DFT results

Q: What does DFT (PBEsol) give for YMn2Ga2 (I4/mmm, no. 139) (remark: not the ground state)?
A: The average DOS within approximately ±0.2 eV of the Fermi level is 0.841 states/eV per atom, the spin polarization near the Fermi level is -29.65 %, the isotropic shear modulus μ (Hill approximation) is 41.20 GPa, the Young's modulus (Voigt–Reuss–Hill average) is 108.5 GPa, the elastic constant C11 is 113.4 GPa and the elastic constant C12 is 93.13 GPa.

Q: What does DFT (PBEsol) give for Mg2AgInSe4 (I-42m, no. 121) (-1.5% isotropic strain within the (100) plane) (remark: doubtful)?
A: The mean high-frequency relative permittivity is 6.717 and the polarization-averaged long-wavelength refractive index is 2.592.

Task: estimate the r2SCAN+D3(BJ) result for Ge2Sn3S7Se3 (P3m1, no. 156).
Answer: incompressibility 36 GPa

Q: What does DFT (PBEsol) give for RbInSbH (P3m1, no. 156)?
A: The volume is 29 Å³/atom.

Task: estimate the PBEsol+DMFT result for FeIr7 (Fm-3m, no. 225) (remark: not the ground state).
Answer: largest screened d-shell local moment in the paramagnetic phase 1.595 Bohr magnetons, largest instantaneous d-shell magnetic moment 2.337 Bohr magnetons and quasiparticle mass enhancement 1/Z 1.558

Q: What does DFT (r2SCAN) give for Zr2AuZn (P4mm, no. 99)?
A: The D_calc is 9.553 g/cm^3, the average nearest-neighbor distance is 2.860 angstrom, the unit-cell edge length a is 3.450 angstrom, the unit cell dimension c is 6.496 angstrom and the avg. NN distance at the Zn site (9 neighbors) is 2.872 angstrom.

Q: What does rVV10 give for MnS2 (R-3m)?
A: The average DOS within approximately ±0.2 eV of the Fermi level is 0.294 states/eV per atom, the ⟨vF⟩ is 1.948 10⁵ m/s, the spin polarization near the Fermi level is -7.42 % and the largest atomic spin magnetic moment is 2.832 Bohr magnetons.
In experiments on MnS2 (Pa-3), the ordered moment is 5 μB (for Mn, 4.2 K).

Q: What does DFT-LDA give for KLi2P (R3m, no. 160)?
A: The effective mass of electrons is 0.18 m₀.